Q: What does PBE0-D3(BJ) give for gaseous TeMe(nPr)?
A: The dipole moment is 1.51 D, the HOMO energy is -5.65 eV, the calculated HOMO-LUMO gap is 5.15 eV, the zero-point energy is 342.5 kJ/mol, the standard entropy at 298 K is 379 J/(mol K) and the harmonic wavenumber of the strongest infrared band is 3127 cm-1.

Q: What does r2SCAN+rVV10 give for dicobalt hexacarbonyl tert-butylacetylene adsorbed on amorphous HfO2 with 6.7 OH per nm² (coverage 0.42 per nm², intact) (remark: one small patch, and a learned potential made the glass)?
A: The deformation energy of the surface is 0.07 eV, the deformation energy of the adsorbate is 0.08 eV, the interaction energy of the deformed adsorbate and surface is -1.36 eV and the nonlocal dispersion term of the adsorption energy is -0.83 eV.

Q: What does rev-vdW-DF2 give for MoO2Br adsorbed on Si-terminated Mo3Si(110) (remark: this method missed its lab check)?
A: The adsorption energy (negative if bound) is -4.42 eV and the formation energy (against Mo(s), HBr(g), H2O(g) and H2(g)) is -2.70 eV.

Task: estimate the scalar-relativistic MP2 result for a single gas-phase pair of neutral Co and Xe atoms (lowest electronic state found, relative to the separate atoms) (remark: not checked against measurements).
Answer: interaction energy (2.8 Å apart) 0.094 eV

Task: estimate the rev-vdW-DF2//r2SCAN+rVV10 result for the reaction Li(NMe3)* + F* → Li vacancy + LiF(NMe3)(g) at a top Li atom (originally bonded to 5 F) on LiF(100) (1.18 nm² cell) (remark: not checked against measurements).
Answer: desorption energy of the etch product 3.44 eV

Task: estimate the DD-PBE0 result for hydrogen interstitial (H_i) in amorphous In-Zn oxide with In:Zn = 1:5 (remark: a learned potential made the glass; leaves out levels buried in the valence band).
Answer: standard deviation over sites of the filled Kohn-Sham level of H (charge -1) 0.22 eV

Task: estimate the rev-vdW-DF2//PBE0-D3(BJ) result for the gas-phase reaction Ta3F15 → 3 TaF5 (remark: not checked against measurements).
Answer: dissociation enthalpy at 298 K 163.5 kJ/mol

Task: estimate the r2SCAN meta-GGA result for N_i in wurtzite aluminum nitride [No. 186] (in its lowest form at each charge) (remark: not checked against measurements).
Answer: lowest principal value of the elastic dipole (positive if it expands the crystal) (charge -1, Fermi level at the valence band top) 5.3 eV, middle principal value of the elastic dipole (positive if it expands the crystal) (charge -1, Fermi level at the valence band top) 12.7 eV and highest principal value of the elastic dipole (positive if it expands the crystal) (charge -1, Fermi level at the valence band top) 23.5 eV

Q: What does HSE06 hybrid DFT give for an O atom (bonded to 2 Si at 1.61 to 1.62 Å with an angle of 130°; 4.9 Å into the amorphous SiO2 from the interface) in a stack of (111)Si/SiO2 structure (model no. 2) (remark: one small model of the interface)?
A: The intrinsic-atomic-orbital (IAO) charge of O (ground state) is -0.94 e.

Q: What does r2SCAN-D4//ωB97X-D3(BJ) give for the gas-phase dissociation nBuNH2 → nPr + CH2NH2 (parent molecule: butylamine) (remark: not checked against measurements)?
A: The bond dissociation energy at 0 K is 3.05 eV.

Task: estimate the DFT-LDA result for Ti-alloyed polar Pca2₁ Hf0.5Zr0.5O2 with Ti on 6.25% of cation sites (stress-free, one quasi-random Hf15Zr15Ti2O64 cell, uniform polarization reversal with oxygen crossing the cation planes, through Pbcm) (remark: the same calculation in r2SCAN+rVV10 missed its lab check; real films switch at far lower fields).
Answer: intrinsic coercive field from the path's steepest slope (forward) 15.9 MV/cm and intrinsic coercive field from the path's steepest slope (backward) 15.9 MV/cm

Task: estimate the r2SCAN meta-GGA result for an interstitial Ru atom in amorphous SiOC with 9% C and no H (charge 0, mean over cells) (remark: the glass is a bond-switching model; an electronic state is unsure; a saddle is unconfirmed).
Answer: Bader charge of Ru (at the transition state of migration) 0.24 e, net spin moment (at the transition state of migration) 1.3 μB, distance from Ru to its nearest atom (at the transition state of migration) 2.11 Å and strain energy of the glass (at the transition state of migration) 2.25 eV

Q: What does B2GP-PLYP-D3(BJ)//ωB97X-D3(BJ) give for the gas-phase ion-pair dissociation e⁻ + RuClBr2 → RuClBr⁺ + Br⁻ + e⁻ (remark: not checked against measurements)?
A: The thermochemical threshold energy at 0 K is 8.24 eV.

Q: What does RPBE on rescaled r2SCAN geometries give for the Ag-C pair (Ag on Cu's site and interstitial C) in Cu [Fm-3m] (108-site supercell, 3.06 Å apart, sharing 3 host neighbours, C beside 6 Cu) (remark: not checked against measurements)?
A: The binding energy (positive if they attract) is 0.070 eV.

Q: What does HISS give for self-trapped holes (a peroxide at charge +2) in amorphous Ga-Zn oxide (Ga:Zn = 1:1) (on atoms within a few Å of an O site at the top of the valence band, originally bonded to Zn at 1.86 Å, Ga at 1.97 Å, Zn at 2.01 Å, Zn at 2.01 Å, Fermi level at the conduction band minimum, against the perfect film) (remark: a learned potential made the glass; not checked against measurements, and a related check on crystals missed; one site in one model)?
A: The formation energy (charge +2) is 4.44 eV.

Q: What does HSE06 hybrid DFT give for the Li_Zn–F_O complex in IGZO [No. 10] (Ga and Zn ordered in rows, charge +1, spin 1/2, on the O site with 3 In and 1 Zn at a mean 2.12 Å, about Cs symmetry, nucleus: Ga with 5 O at 1.85 to 2.09 Å, 1.97 Å from the atom with the most spin, mean of 2 alike) (remark: the isotropic part lacks core polarization)?
A: The isotropic ⁶⁹Ga hyperfine coupling a is -67.0 MHz and the axial ⁶⁹Ga hyperfine coupling b (A∥ = a + 2b) is -1.03 MHz.